DFT results

β1-AlCu₃ by MS-B86bl -> mean density of states in a window of roughly ±0.4 eV centred on E_F 0.264 states/eV per atom